Simulation summary

| Compound | System | Functional | Remark | 298 K enthalpy referenced to the isolated reactants [kJ mol⁻¹] |
|---|---|---|---|---|
| product complex of the gas-phase silylation Mo(CH2CHCH2)Cp(CO)2 + Si2Cl6 → Mo(SiCl3)Cp(CO)2 + SiCl3CH2CHCH2 | calculated as a singlet | PW6B95-D3(BJ)//ωB97X-D3(BJ) | not checked against measurements | -91.3 |
| intermediate of the gas-phase ligand transfer NbBr₅ + Al(N(CH₃)₂)3 → Nb(N(CH₃)₂)Br₄ + Al(N(CH₃)₂)2Br | 2S+1 = 1, both reactant-side and product-side bonds present | PW6B95-D3(BJ)//ωB97X-D3(BJ) | not checked against measurements | -138.4 |
| exit-channel complex of the gas-phase VOCl₃ + SiCl₃ → VOCl₂ + SiCl₄ abstraction | spin-1/2 state | r2SCAN-D4//ωB97X-D3(BJ) | not checked against measurements | -133.7 |
| IrF₆···CH₃C(O)OH reactant complex on the gas-phase protonolysis pathway to Ir(CH₃C(O)O)F₅ + HF | S = 3/2 | PBE0-D3(BJ)//ωB97X-D3(BJ) | not checked against measurements; strong spin-orbit coupling is left out | 17.2 |
| the product complex of the gas-phase ligand exchange Rh(acac)(cod) + SiH3N(CH3)2 → Rh(N(CH3)2)(cod) + SiH3OC(CH3)(CHC(CH3)(O)) | singlet; acac: acetylacetonate, cod: 1,5-cyclooctadiene | PW6B95-D3(BJ)//ωB97X-D3(BJ) | not checked against measurements | -36.0 |
| gas-phase pre-insertion complex of BCl₃ and SiHCl leading to BCl₂SiHCl₂ | calculated as a singlet | r2SCAN-D4//ωB97X-D3(BJ) | not checked against measurements | -76.2 |
| product complex for the gas-phase ligand-exchange reaction InCl₃ + SiF₄ → InCl₂F + SiClF₃ | calculated as a singlet | PBE0-D3(BJ)//ωB97X-D3(BJ) | not checked against measurements | 81.6 |
| the reactant complex of the gas-phase ligand exchange MoO2(CH3)Cl + Al(CH3)3 → MoO2(CH3)2 + Al(CH3)2Cl | singlet | PW6B95-D3(BJ)//ωB97X-D3(BJ) | not checked against measurements | -84.4 |
| an intermediate of the gas-phase ligand exchange MoCp2Cl2 + SiH3N(CH3)2 → Mo(N(CH3)2)Cp2Cl + SiH3Cl | singlet, whose only reacting bonds are the old Si-N and the new Mo-N | r2SCAN-D4//ωB97X-D3(BJ) | not checked against measurements | 84.9 |
| product complex of the gas-phase protolysis WH2Cp2 + CH3SH → WH2(CH3S)Cp + CpH | calculated as a singlet | r2SCAN-D4//ωB97X-D3(BJ) | not checked against measurements | 12.7 |
| exit-channel complex of the gas-phase ReCl₅ + CH₃ → ReCl₄ + CH₃Cl abstraction | S = 3/2 | PBE0-D3(BJ)//ωB97X-D3(BJ) | not checked against measurements; strong spin-orbit coupling is left out | -145.2 |
| RuF₅···(CH₃)₃CNH₂ reactant complex on the gas-phase protonolysis pathway to Ru((CH₃)₃CNH)F₄ + HF | S = 3/2 | r2SCAN-D4//ωB97X-D3(BJ) | not checked against measurements | -239.8 |
| product complex of the gas-phase protolysis Rh(EtCp)(CO)2 + PH3 → Rh(PH2)(CO)2 + EtCpH | singlet; EtCpH: 1-ethylcyclopentadiene | PW6B95-D3(BJ)//ωB97X-D3(BJ) | not checked against measurements | 44.2 |
| Ru(C₆H₆)···HBr precursor complex on the gas-phase oxidative-addition pathway to RuH(C₆H₆)Br | in the S = 1 spin state | PBE0-D3(BJ)//ωB97X-D3(BJ) (ωB97X-V for some structures) | not checked against measurements | -59.1 |
| the reactant complex of the gas-phase protolysis Ta(CH3)3Cl2 + PH3 → Ta(CH3)3(PH2)Cl + HCl | singlet | PW6B95-D3(BJ)//ωB97X-D3(BJ) | not checked against measurements | -5.2 |
| reactant complex of the gas-phase reaction Mo((CH3)3CN)2(N(CH3)2)2 + SiH3OH → Mo((CH3)3CN)2(N(CH3)2)(OSiH3) + HN(CH3)2 | singlet; second reactant: a molecular model of a lone silanol, in its smallest model; surface modeled: silica | PW6B95-D3(BJ)//ωB97X-D3(BJ) | not checked against measurements | -34.1 |
| intermediate of the gas-phase protolysis WH2Cp2 + PH3 → WH2(PH2)Cp + CpH | singlet, W–C not yet broken, W–P already formed, no other reacting bond present | PW6B95-D3(BJ)//ωB97X-D3(BJ) | not checked against measurements | 141.6 |
| the reactant complex of the gas-phase abstraction Rh(EtCp)(CO)2 + CH3 → Rh(cyclo[C(CH2CH2)CHCHCHCH])(CO)2 + CH4 | doublet | r2SCAN-D4//ωB97X-D3(BJ) | not checked against measurements | -2.9 |
| product complex of the gas-phase protolysis Ru(C2H5)Cp(CO)2 + CH3SH → Ru(C2H5)(CH3S)(CO)2 + CpH | calculated as a singlet | ωB97M-V//ωB97X-D3(BJ) | not checked against measurements | 66.9 |
| MoO₂Br₂···HCOOH reactant complex on the gas-phase addition pathway to MoO(HCOO)(OH)Br₂ | calculated as a singlet | PW6B95-D3(BJ)//ωB97X-D3(BJ) | not checked against measurements | -42.8 |
| reactant complex of the gas-phase ligand exchange Al(CH3CH(CH3)O)(CH3)2 + SiCl(CH3)3 → Al(CH3CH(CH3)O)(CH3)Cl + Si(CH3)4 | calculated as a singlet | PBE0-D3(BJ)//ωB97X-D3(BJ) | not checked against measurements | -39.3 |
| the reactant complex of the gas-phase protolysis ZnCl2 + CH3CH(CH3)OH → Zn(CH3CH(CH3)O)Cl + HCl | singlet | ωB97M-V//ωB97X-D3(BJ) | not checked against measurements | -78.9 |
| product complex of the gas-phase ligand exchange Rh(hfac)(CO)2 + BH3 → RhH(CO)2 + BH2OC(CF3)(CHC(CF3)(O)) | singlet; hfac: hexafluoroacetylacetonate | PW6B95-D3(BJ)//ωB97X-D3(BJ) | not checked against measurements | -78.9 |
| reactant complex (RC) for the ligand-exchange reaction NiHCl + AlH₃ → NiH₂ + AlH₂Cl in the gas phase | in the S = 1 spin state | PW6B95-D3(BJ)//ωB97X-D3(BJ) | not checked against measurements | -170.7 |
| an intermediate of the gas-phase ligand exchange PtH2(MeCp)(CH3) + AlH3 → PtH3(MeCp) + AlH2(CH3) | singlet, with both the old and the new bonds | PBE0-D3(BJ)//ωB97X-D3(BJ) | not checked against measurements | -41.7 |
| pre-reactive complex for the protonolysis reaction Sc(NH₂)₂Br + NH₃ → Sc(NH₂)₃ + HBr in the gas phase | calculated as a singlet | r2SCAN-D4//ωB97X-D3(BJ) | not checked against measurements | -116.1 |
| the reactant complex of the gas-phase ligand exchange IrH2F4 + AlH3 → IrH3F3 + AlH2F | doublet | ωB97M-V//ωB97X-D3(BJ) | not checked against measurements; a species has a lower, rearranged form; strong spin-orbit coupling is left out | -204.9 |
| CuCl···HBr precursor complex on the gas-phase oxidative-addition pathway to CuHBrCl | calculated as a singlet | PW6B95-D3(BJ)//ωB97X-D3(BJ) | not checked against measurements | -81.8 |
| product complex of the gas-phase reaction CoCp(CO)2 + SiF(OSiH3)3 → CoF(CO)2 + Si(OSiH3)3(cyclo[CHCHCHCHCH]) | singlet; second reactant: a molecular model of a fluoride; surface modeled: silica | ωB97M-V//ωB97X-D3(BJ) | not checked against measurements | 166.2 |
| the reactant complex of the gas-phase protolysis IrClF5 + HCl → IrCl2F4 + HF | quartet | r2SCAN-D4//ωB97X-D3(BJ) | not checked against measurements; strong spin-orbit coupling is left out | 32.5 |
| pre-reaction complex of the gas-phase protonolysis SnCl₂ + (CH₃)₂NNH₂ → Sn(CH₃N(CH₃)NH)Cl + HCl | calculated as a singlet | PW6B95-D3(BJ)//ωB97X-D3(BJ) | not checked against measurements | -108.5 |
| reactant complex of the gas-phase insertion NbH3Cp2 + SiF2 → NbH2(SiHF2)Cp2 | calculated as a singlet | PBE0-D3(BJ)//ωB97X-D3(BJ) | not checked against measurements | -67.2 |